Simulation summary

r2SCAN meta-GGA run on U₂Ir₂Sn (P4/mbm, #127) finished: density = 15.4 g/cm³
r2SCAN+rVV10 run on indium sulphide (Cm, #8) finished: density = 4.76 g/cm³; vs experiment: In2S3 (β, I41/amd): density 4.613 g/cm³ (single crystal)